DFT results

crystal  space group  functional  result
trigonal RbBiNiCl6  P312, trigonal  r²SCAN+U+rVV10  sizes of spin moments (with spin-orbit coupling, Ni) 1.69 μB; net spin moment (with spin-orbit coupling) 2.00 μB per formula unit
monoclinic Ca2PuHfN4  P2/m, monoclinic  r²SCAN  sizes of spin moments (with spin-orbit coupling, Pu) 3.43 μB; net spin moment (with spin-orbit coupling) 3.83 μB per formula unit
orthorhombic Ta2VPt  Ama2, orthorhombic  r²SCAN  sizes of spin moments (with spin-orbit coupling, V) 0.94 μB
tetragonal HfTiAgAu  P4mm, tetragonal  r²SCAN  sizes of spin moments (with spin-orbit coupling, Ti) 0.73 μB
tetragonal MnPd12Pt3  P4/mmm, tetragonal  r²SCAN  sizes of spin moments (with spin-orbit coupling, Mn) 4.19 μB; sizes of spin moments (with spin-orbit coupling, Pt) 0.19 μB; net spin moment (with spin-orbit coupling) 7.51 μB per formula unit
Na2ThPuF8  I-4m2  r²SCAN  sizes of spin moments (with spin-orbit coupling, Pu) 4.91 μB; net spin moment (with spin-orbit coupling) 5.84 μB per formula unit
orthorhombic CoIr  Pmmn, orthorhombic  r²SCAN  sizes of spin moments (with spin-orbit coupling, Co) 1.95 μB; sizes of spin moments (with spin-orbit coupling, Ir) 0.33 μB
orthorhombic CmCoH4  Cmcm, orthorhombic  r²SCAN  sizes of spin moments (with spin-orbit coupling, Cm) 6.13 μB; sizes of spin moments (with spin-orbit coupling, Co) 1.29 μB
monoclinic Rb3CuHg2F9  C2/m, monoclinic  r²SCAN+U  sizes of spin moments (with spin-orbit coupling, Cu) 0.79 μB
orthorhombic CoPtCu  Pmmn, orthorhombic  r²SCAN  sizes of spin moments (with spin-orbit coupling, Co) 2.15 μB; sizes of spin moments (with spin-orbit coupling, Pt) 0.27 μB
orthorhombic Mn2WGe  Pmmm, orthorhombic  r²SCAN  sizes of spin moments (with spin-orbit coupling, Mn) 2.95 μB
tetragonal Hf2MoCo  P4/mmm, tetragonal  r²SCAN  sizes of spin moments (with spin-orbit coupling, Co) 1.27 μB